DFT results

InGaZnO4 (amorphous, low density, 5.24 g/cm³), O atom (bonded to 2 In and 1 Ga at 1.91 to 2.11 Å), pristine, quenched model 7 by LAK on r2SCAN geometries (remark: such values missed their lab check; a learned potential made the glass) => nuclear quadrupole coupling constant C_Q of ¹⁷O 5.22 MHz
rutile-type TiO2, (100) film at -2% biaxial strain, space group Pnnm, the ideal rutile cell's axes by DFT-LDA (remark: not checked against measurements) => cell length a 4.667 Å, length of lattice vector b 4.460 Å, c-axis lattice constant 2.861 Å, Vf.u. 29.78 Å^3